a-B₆₃N₂₀H₁₇ (2.378 g/cm3)
functional: r²SCAN+rVV10
remark: a learned potential made the glass
Young's modulus of elasticity: 331.568 GPa
average CN: 4.776
average bond length: 1.687 Å
energy of formation: -0.282 eV atom⁻¹
p: 4.168 GPa

amorphous B74N26 at 3.061 g/cm³
functional: r²SCAN+rVV10
remark: a learned potential made the glass
Young's modulus of elasticity: 591.494 GPa
average CN: 4.833
average bond length: 1.662 Å
energy of formation: -0.284 eV atom⁻¹
p: 16.989 GPa